Calculated properties

- BiYOS2 (Ima2): DSH calculated VBM–CBM gap 2.25 eV
- AuCuSc2Te4 (I-42m): DFT-r2SCAN (remark: without LO-TO splitting) maximum zone-center phonon frequency (no LO-TO splitting) 240 cm⁻¹
- CuAuBa2 (R3m), uniaxially strained by -1.2% along [1-100]: DFT-r2SCAN electronic density of states near the Fermi level (within about 0.2 eV) 0.650 states/eV per atom, average electron speed at the Fermi level 3.557 10⁵ m/s, E_strain 0.681 meV per atom, applied uniaxial stress (σ > 0 for tension) -0.430 GPa
- Mo5Nb (Cmmm), at the lattice parameters of VMo5: DFT-PBEsol electron-phonon coupling parameter 0.304, electronic mean free path ℓ at 300 K 16.17 nm
- Mg8SeSTe6 (Pm): DFT-r2SCAN relative permittivity εr (electronic contribution, averaged over directions) 4.793, polarization-averaged long-wavelength refractive index 2.189
- Al2CuNiCo (P3m1), sheared by +1.5% between the [0001] and [1-100] axes: EAM (force field) E_strain 0.228 meV per atom, shearing stress 0.331 GPa
- Ba3Ca4O7 (Immm): DFT-PBEsol ΔEf -2.72 eV per atom
- Mo2Ti3 (R-3m): SevenNet-0 (machine-learned potential) average volume per atom 16.1 A^3/atom
- WAl (P4/nmm), on the lattice of WSi: DFT (LDA) electronic density of states near the Fermi level (within about 0.2 eV) 0.488 states/eV per atom, average electron speed at the Fermi level 4.545 10⁵ m/s
- Al2GaInSb2As2 (Cm), uniaxially strained by +3.6% along [010]: DFT-HSE06 (remark: without LO-TO splitting) maximum zone-center phonon frequency (no LO-TO splitting) 338 cm⁻¹
- Ti3Pt3Ge2Pb (I-4m2): HSEsol calculated VBM–CBM gap 1.29 eV
- Si5C3Ge2 (Imm2): DFT-r2SCAN (remark: doubtful: it relaxed to a cell whose proportions differ from the given one's by over 8%) calculated VBM–CBM gap 0.00 eV
- Ta6C3N (R3): MACE-MPA-0 (machine-learned potential) ΔEf -0.70 eV per atom
- Al7Y2Mg (P-4m2): PET-OMat-S (machine-learned potential) G_VRH 21.14 GPa, Young's modulus (Voigt–Reuss–Hill average) 57.09 GPa, c11 81.96 GPa, c12 49.05 GPa, c13 52.76 GPa, c33 103.4 GPa
- TiHfC2 (Pmmn): DFT-HSE06 calculated VBM–CBM gap 0.00 eV
- theta-Al2O3, uniaxially strained by +2.4% along [100]: PET-OMAD-S (machine-learned potential) E_strain 3.141 meV per atom, applied uniaxial stress (σ > 0 for tension) 4.423 GPa
- Zr5HfC3N3 (P3m1): HSE03+SOC electronic density of states near the Fermi level (within about 0.4 eV) 0.205 states/eV per atom
- Sn7Si (R3m): PET-OMat-S (machine-learned potential) average volume per atom 34.6 A^3/atom
- In4AuCuSc6 (I4/mmm): DFT-r2SCAN average volume per atom 21.0 A^3/atom
- FeSi (Pm-3m), +1% (111) biaxial strain: rev-vdW-DF2 average volume per atom 10.5 A^3/atom
- Ir2NiTa (I-4m2): MACE-MPA-0 (machine-learned potential) G_VRH 139.2 GPa, Young's modulus (Voigt–Reuss–Hill average) 362.6 GPa, c11 452.7 GPa, c12 270.9 GPa, c13 220.4 GPa, c33 432.3 GPa
- Sr2GaSn (Amm2): DFT-HSE06 calculated VBM–CBM gap 0.00 eV
- Cd3Hg2SeTe4 (I-4m2): DFT-HSE06 calculated VBM–CBM gap 0.73 eV
- AlCuPt2 (P4mm): DFT-PBEsol in-plane ρλ product 10.07 10⁻¹⁶ Ω m², ρ × λ parallel to the c axis 35.00 10⁻¹⁶ Ω m²